* amorphous Ga2O3 with an O vacancy, mean over samples: r²SCAN (remark: a learned potential made the glass; not checked against measurements) percolation barrier for migration, referenced to the deepest site, charge +2 1.70 eV
* oxygen vacancy in amorphous indium–gallium–zinc oxide (In:Ga:Zn atomic ratio 3:1:2), 168-atom sample no. 1: DD-PBE0 (remark: a learned potential made the glass; not checked against measurements; corrected for the glass's own relaxation) percolation barrier for migration, referenced to the deepest site, charge +2 1.35 eV